Simulation summary

Ag3ScF6 (P6322) | DFT (r2SCAN) | shortest Sc–F distance: 2.02 angstrom | shortest Ag–F distance: 2.34 angstrom
PbSrBa2Se4 (P2/m, #10) | r²SCAN+rVV10 | shortest Pb–Se distance: 3.14 angstrom | shortest Sr–Se distance: 3.14 angstrom | shortest Ba–Se distance: 3.26 angstrom
TaYO4 (P21/c, #14) | DFT (r2SCAN) | shortest Ta–O distance: 1.94 angstrom | shortest Y–O distance: 2.21 angstrom
AlNiV2 (P4/mmm, #123) | DFT (r2SCAN) | shortest Ni–Al distance: 2.49 angstrom | smallest vanadium–vanadium separation d_min: 2.49 angstrom